Computed values

compound, space group, case, method, remark, result, experiment
Na2Sc2Ti3SnO12, R3, -, r2SCAN, -, cell volume per atom 11.2 Å³/atom, -
Ta4NbMo3, Pmmm, "neutral Nb-on-Ta antisite (next to 6 Mo, 2 Nb and 6 Ta), 32-atom cell", rev-vdW-DF2, -, density of states within about 0.4 eV of the Fermi energy 0.929 states/eV per atom, -
orthorhombic Cs2Pt3Se4, #69, "P_Se center, 1 out of 16", HSE06, -, energy of substitution 1.13 eV, -
alpha-Ga2O3(0001) surface, -, slab thickness = 6.7 Å, r2SCAN, -, electron affinity 3.58 eV, Ga2O3 (C2/m): electron affinity = 4 eV (approximate)
LN-type O3SnZn, -, "Si_O center, 1 out of 24", HSE06, -, lattice parameter along the a axis 5.375 Å; unit-cell edge length c 14.22 Å; change in cell volume per atom 5.395 %, -
EuAl2Ge2, P-3m1, -, HSE06, -, density of states within about 0.2 eV of the Fermi energy 0.103 states/eV per atom; spin polarization near the Fermi level 43.35 %; maximum site-projected spin moment 6.920 μB, -
orthorhombic O2S7W3, #65, -, r2SCAN, -, formation energy per atom -0.35 eV/atom, -
monoclinic MoNi4Ru3, #8, "B_i (q = 0) center, supercell size: 24 atoms", HSE06, "doubtful: the average over energy may be far from the value at the Fermi level itself, and can even change the other way", density of states within about 0.4 eV of the Fermi energy 0.745 states/eV per atom, -
tetragonal Fe3Pt(100) surface, #139, slab thickness = 7.3 Å, HISS, "doubtful: the run may have ended in a false, metastable or unconverged electronic or spin state", magnetization M 2.49 μB/atom, -
triclinic Al3In3P4Sb2, #1, "O_i (q = 0) center, supercell size: 24 atoms", r2SCAN, -, theoretical maximum gap around the Fermi energy 0.504 eV; theoretical energy separation between the highest filled and lowest empty states 0.504 eV, -
tetragonal CdNa2O4Ti, #82, "Pb_Na center (site 2 of 2), 10% Pb doping", r2SCAN, -, total spin moment m_s of the cell 1 μB; maximum site-projected spin moment 0.145 μB, -
monoclinic BiLuO4(001) surface, #13, slab thickness = 5.4 Å, HSE06, -, theoretical electronic band gap 2.74 eV, -
orthorhombic Ga4InSb5(100) surface, #44, slab thickness = 8.8 Å, HLE16, -, theoretical electronic band gap 1.17 eV, -
IrAl2, P-62m, "(10-10) surface, 6.1 Å film", PBEsol, -, vacuum work function 4.67 eV, -
tetragonal Mo5Nb2Ti, #139, -, r2SCAN, -, density of states within about 0.4 eV of the Fermi energy 0.785 states/eV per atom, -
orthorhombic GaIn4Te5(010) surface, #71, slab thickness = 9.2 Å, HSE06, -, vacuum work function 4.59 eV, -